Q: What does RPBE on rescaled r²SCAN geometries give for a pair of substitutional tantalum (replacing copper) and interstitial nitrogen atoms in copper [Fm-3m] (separated by 1.90 Å, 4 host atoms adjacent to both, 5 Cu around N, 108-site supercell) (remark: not checked against measurements)?
A: The E_bind (> 0 attractive, < 0 repulsive) is 1.395 eV.